Computed values

rev-vdW-DF2 run on hydroxylated (-111)-oriented monoclinic HfO2 surface with 2.3 × 10¹⁴ terminal and 2.3 × 10¹⁴ bridging OH per cm², band of the umbrella of CH3 bonded to Si (3 modes per cell) at the reacting site after the step O-H* + SiMe3(NMe2) → O-SiMe3* + HNMe2, 1.3 nm² surface cell (remark: not checked against measurements; the product may have lower forms) finished: IR band intensity per simulation cell (electric field along the surface normal) = 11 km/mol
ωB97X-D3(BJ) run on gaseous Se2, name: diselenium finished: r(Se-Se) = 2.144 Å
rev-vdW-DF2 run on Mo(CO)2 on Mo(111) finished: minimum Mo(ads)-Mo(surf) bond distance = 2.44 Å, d_min(C–Mo), adsorbate C to surface Mo = 2.08 Å, d_min(O–Mo), adsorbate O to surface Mo = 2.09 Å, d_max(Mo-C) within the adsorbate = 2.16 Å, d_max(C-O) within the adsorbate = 1.37 Å, intramolecular Mo–O bond length of the adsorbed species = 2.12 Å
r2SCAN run on Rh (No. 225), B trapped at a vacancy, nearest neighbors of B: 5 Rh finished: minimum B-Rh distance = 2.05 Å, distance from B to the nearest ideal Rh lattice site (vacant) = 1.19 Å
r2SCAN on r2SCAN+rVV10 geometries run on Zn replacing a host Li atom at the 180° domain wall lying in the (11-20) plane of ferroelectric LiNbO3 (R3c), Y wall, defect charged +1, at (0.25, 0.25, 0.25) of the rhombohedral cell of the unpolarized parent, 82 Å² of wall for each defect (remark: not checked against measurements; uncorrected for its images' field, which can attract the wall) finished: binding energy of the defect to the domain wall, positive for attraction = 0.008 eV, abs(ΔE) between the two domains = 0.001 eV
r2SCAN + Landauer transport run on C solute at the (10-13)[1-210] STGB in hcp Ru, interstitial occupancy, solute areal density of 1.5×10¹⁴ cm⁻² (remark: this method missed its lab check on pure metals' clean boundaries; may not be converged) finished: ΔRA relative to the clean boundary = 0.007 fΩ m², resistance-area product = 0.325 fΩ m², R̄ = 36.4 %, Landauer conductance divided by cross-sectional area = 1.121 ×10¹⁵ S/m²
r2SCAN+rVV10 run on V_O near the interfaces of a HfO2/SiO2 bilayer on Si(001), 2.6 Å into the amorphous SiO2 from interface 1, the upper (001) face of Si against SiO2, total charge 0, reaction: among the atoms of Si-Si + HF, a step that breaks F-H and forms Hf-O, O-Hf, Si-H and Si-F (remark: one path at one site in one model; the reactants have a lower arrangement; not checked against measurements) finished: reaction energy = -3.68 eV
PBEsol ΔSCF on r2SCAN+rVV10 geometries run on Ir(111) surface with a 1/4 ML (2×2) oxygen overlayer in fcc hollow sites, C atom (bonded to 3 C and Ir) of intact adsorbed (1,3-cyclohexadiene)(methylcyclopentadienyl)iridium, adsorbed at an areal density of 0.98/nm² (remark: its lab check passed, but had no case like this) finished: C 1s binding energy (referenced to the Fermi level, calibrated to one measured line) = 285.41 eV
rev-vdW-DF2//r2SCAN+rVV10 run on amorphous WO3 with 4.1 OH/nm² (model of the native oxide on W), reaction C2H3O2* + H2O → AcOH + OH* at a full inhibitor layer of acetic acid (bound by AcOH + OH* → C2H3O2* + H2O; 3.4 per nm²), surface cell area 1.46 nm² (remark: r2SCAN+rVV10 missed its lab check on layers' densities and losses; a higher saddle may lie on the way; one patch of a glass that a learned potential made; other bonds change too) finished: surface reaction barrier starting from the adsorbed state = 1.79 eV
transition-state theory on r2SCAN+rVV10 run on hydrogenated amorphous carbon (a-C:H) with 36% H (modelled as C96H54), one CO molecule, at one cell's bottleneck, in a ring of 21 C atoms, centred 1.32 Å from the nearest atom of the undisturbed glass, closest contact O to H 2.03 Å (remark: not checked against measurements; the glass is a bond-switching model; for the intact gas, which may also react with the glass; uncertain by an order of magnitude or more; a real film may be far more permeable) finished: log10 of that cell's dilute-gas permeability in mol/(m s Pa) at 25 °C = -36.1, log10 of that cell's dilute-gas permeability in mol/(m s Pa) at 200 °C = -28.5, log10 of that cell's dilute-gas permeability in mol/(m s Pa) at 400 °C = -24.6
RPBE//r2SCAN+rVV10 run on OH-terminated α-quartz SiO2(0001) (geminal silanols, 9.7 OH/nm²), etch step (*O)2SiF2 + HBr(g) → (*O)SiBrF2 + *OH (HBr breaking the Si-O back bond), cell area 1.44 nm² (remark: not checked against measurements) finished: binding energy of the reactant to the surface (negative if bound) = -0.13 eV, energy change on forming the product from the separated reactants = 1.21 eV, energy of reaction from isolated reactants to product at the most favorable site sampled = 0.75 eV
transition-state theory on r2SCAN+rVV10 run on clean Cu(111) surface, reaction [C4H9O3P]H* + RuCp2 → [C4H9O3P]Ru(C5H5)* + CpH (RuCp2 = bis(cyclopentadienyl)ruthenium) at a full inhibitor layer of butylphosphonic acid (bound by BuPO3H2 → PC4H10O3* + ½ H2; 5.4 per nm²), less one molecule per cell,, 1.48 nm² surface unit cell, gas-phase pressure of 10 Pa (remark: not checked against measurements; a higher saddle may lie on the way; from a constrained structure, not a true saddle; the product can fall back, so it assumes a further step that takes 1 s; the reference layer relaxed to a lower form; with estimated vibrations) finished: log10(net TOF / s⁻¹) at 150 °C, without competing reactions = -33.3, log10(net TOF / s⁻¹) at 250 °C, without competing reactions = -28.2, log10(net TOF / s⁻¹) at 350 °C, without competing reactions = -23.1
HSE06 + transition-state theory with a kT/h prefactor run on an N dangling bond (backed by two Si) near the interface of Si3N4 on Si(001), 1.6 Å into the amorphous Si3N4 from interface 1, total charge 0, reaction: N-H → bare N + H on a nearby anion (remark: one path at one site in one model; not checked against measurements) finished: order of magnitude, log10(k/s⁻¹), of the forward rate with zero-point vibrational energy correction at 125 °C = -3.6, order of magnitude, log10(k/s⁻¹), of the forward rate with zero-point vibrational energy correction at 400 °C = 3.4, base-10 logarithm of the reverse rate constant (s⁻¹) including zero-point energy at 125 °C = 10.8, base-10 logarithm of the reverse rate constant (s⁻¹) including zero-point energy at 400 °C = 11.9
RPBE//rev-vdW-DF2 run on elementary step TaBr5(ads) + Si(ads) → TaBr4(ads) + SiBr(ads) on the Si-terminated (10-12) surface of TaSi2 (remark: this method puts whole depositions too far uphill) finished: reaction energy with each species adsorbed separately = -0.78 eV
PBE0-D3(BJ)//ωB97X-D3(BJ) run on the gas-phase ion-pair formation e⁻ + HC3N → C2H⁺ + CN⁻ + e⁻, parent molecule: cyanoacetylene (remark: not checked against measurements) finished: thermodynamic energy threshold E_thr at 0 K = 14.35 eV
B2GP-PLYP-D3(BJ)//ωB97X-D3(BJ) run on gaseous Rh(thd), name: (2,2,6,6-tetramethyl-3,5-heptanedionato)rhodium (remark: not checked against measurements; a ground state's spin is unsure) finished: vertical ionisation energy (VIE) = 6.81 eV, adiabatic ionisation potential (AIP) = 6.68 eV, AEA = 0.58 eV, vertical electron detachment energy of the anion = 0.63 eV
optB88-vdW//rev-vdW-DF2 run on Al(C2H5)2(CH3O)(ads) on Al3Ta(110) with Al termination (remark: the same calculation in rev-vdW-DF2 missed its lab check; some starts fell apart, so it may be short-lived) finished: adsorption energy (negative values indicate binding) = -2.16 eV, formation energy referenced to solid Al and gas-phase CH4, H2O and H2 = 0.82 eV
r2SCAN run on amorphous In-Ga-Zn oxide (In:Ga:Zn = 1:1:2), O atom (bonded to 1 In and 3 Zn; 3.79 Å from the defect) at an O vacancy (charge 0; the missing O was bonded to 1 In and 2 Zn; nearest metals In at 1.8 Å, Zn at 1.8 Å, Zn at 2.2 Å, Zn at 2.8 Å and In at 3.4 Å) (remark: not checked against measurements; a learned potential made the glass; with the core hole its sign may differ) finished: initial-state O 1s binding energy relative to the average for oxygen in the defect-free film = 0.37 eV, O 1s binding energy shift in the initial-state approximation, relative to the same atom without the defect = -0.13 eV
ωB97M-V//ωB97X-D3(BJ) run on the gas-phase ion-pair formation e⁻ + ReO(OMe) → ReO⁻ + OCH3⁺ (rearranged) + e⁻ (remark: not checked against measurements) finished: thermodynamic energy threshold E_thr at 0 K = 10.17 eV
r2SCAN on HSE06 geometries run on monoclinic ZrO2 (P21/c), interstitial H next to interstitial O, charge 0, spin 1/2, about C1 symmetry, nucleus: Zr with 7 O at 2.04 to 2.30 Å, 2.22 Å from the atom with the most spin (remark: this charge is never the stable one; the isotropic part is numerically unsure by about 3 MHz; the isotropic part lacks core polarization; in a test radical the isotropic part was over 25% off the all-electron value) finished: ⁹¹Zr Fermi contact term A_iso = 7.54 MHz
transition-state theory on HSE06-D3(BJ)//r2SCAN+rVV10 run on amorphous Si3N4 with 4.3 NH2 and 4.3 NH per nm², reaction AlH3(NMe3) → AlH3* + NMe3 (AlH3(NMe3) = trihydrido(trimethylamine)aluminium), 1.16 nm² cell, gas at 10 Pa (remark: r2SCAN+rVV10 missed its lab check on sticking probabilities; its edge-sharing tetrahedra may be unusually reactive; one patch of a glass that a learned potential made; the saddle may be that of another motion; the slab has a lower form) finished: Arrhenius activation energy of the reaction from the adsorbed state at 250 °C = 0.34 eV, log10 of the rate constant from the adsorbed state in s⁻¹ at 250 °C = 10.5, log10(k_rev/s⁻¹) at 250 °C = 10.6, log10 of the reactive uptake coefficient at 250 °C = 0.0
rev-vdW-DF2//r2SCAN+rVV10 run on TiCp2Cl2 adsorbed on hydroxylated α-Al2O3(0001), with 15.3 bridging OH per nm², molecular adsorption, coverage 0.73 nm⁻² (remark: not checked against measurements) finished: E_ads (negative for stable adsorption) = -0.88 eV
CCSD(T)//ωB97X-D3(BJ) run on gas-phase dissociative ionization e⁻ + SeH(OiPr) → Se(OiPr) + H⁺ + 2 e⁻ (remark: not checked against measurements) finished: thermodynamic energy threshold E_thr at 0 K = 16.54 eV
ωB97M-V//ωB97X-D3(BJ) run on the gas-phase dissociation AlMe2(OH2) → AlMe(OH2) + CH3 (remark: not checked against measurements) finished: bond dissociation energy (BDE) at 0 K = 1.98 eV
ωB97M-V/SMD//B3LYP-D4 with no outer waters run on aqueous complex formation ([TiO(H2O)5]^2+ + C5H8O2 = [Ti(C5H7O2)(OH)(H2O)3]^2+ + 2 H2O), ligand, in any protonation state: acetylacetonate (remark: not checked against measurements, and ωB97M-V/SMD's mean absolute error on binding constants is 8.1 log units) finished: log K at 25 °C = 1.8, ΔrG° at 25 °C = -10.5 kJ mol⁻¹
DD-r2SCAN run on InGaZnO4 (No. 10), Au-on-Ga substitution (Au(Ga)), ordered cation arrangement, net magnetization 1 μB (q = +1), 0 μB (q = 0) (remark: such barriers missed their lab check, and real ones can be far lower) finished: classical electron-capture energy barrier from the crossing of the configuration-coordinate curves, initial charge +1 = 1.03 eV, Marcus activation energy for electron capture by the defect in charge state +1 = 1.03 eV, activation barrier for capture of a hole at charge 0, Marcus model = 0.03 eV
ωB97M-V//ωB97X-D3(BJ) run on gas-phase dissociative ionization e⁻ + InF3(PMe3) → InF2(PMe3)⁺ + F + 2 e⁻ (remark: not checked against measurements) finished: thermodynamic energy threshold E_thr at 0 K = 11.42 eV
ωB97X-D3(BJ) run on exchange reaction ScBr3(g) + SiH2Cl2(g) → ScBr2Cl(g) + SiH2BrCl(g) finished: ΔS‡(298 K, 1 bar) relative to separated reactants on the singlet surface = -166.5 J/(mol K), ΔZPE‡ (singlet, relative to separated reactants) = 2.6 kJ mol⁻¹
B2GP-PLYP-D3(BJ)//ωB97X-D3(BJ) run on gas-phase ion-pair formation e⁻ + ZrF(NMe2)2 → ZrF(NMe2)⁺ + NMe2⁻ + e⁻ (remark: not checked against measurements) finished: thermodynamic energy threshold E_thr at 0 K = 9.72 eV
RPBE//PBE0-D3(BJ) run on gas-phase reaction Mo(CH2CHCH2)Cp(CO)2 → Mo(CH2CHCH2)Cp(CO) + CO (remark: the same calculation in ωB97M-V missed its lab check; a ground state's spin is unsure) finished: 298 K enthalpy of reaction = 191.9 kJ mol⁻¹
rev-vdW-DF2 run on CH3Br(ads) on Al3Ti(110) with Al termination finished: change in zero-point vibrational energy (ZPVE) upon adsorption = 0.02 eV, adsorbate net charge from Bader charge analysis = -0.05 e, work function shift on adsorption at 1 adsorbate per 1.4 nm² = -0.41 eV, wavenumber of the stiffest harmonic adsorbate mode = 3108 cm⁻¹
r2SCAN run on polar Pca2₁ phase of ZrO2 with 3.12 cat.% Y and 3.12 cat.% V, zero stress, one Zr30YVO64 special quasirandom structure (SQS) (remark: not checked against measurements) finished: a-axis length = 5.312 Å, unit-cell parameter b = 5.074 Å, lattice constant c = 5.102 Å